crystal	symmetry	case	theory	average volume per atom [Å³/atom]
SnSiO4	Cmmm	-	PBE	10
Ni2SeS	P-6m2	-	MACE-MPA-0 (machine-learned potential)	14
GaAlSb2	Cm	-2% (001) biaxial strain	PET-OMAD-S (machine-learned potential)	22
SrPbSn2O6	Amm2	-	vdW-DF	15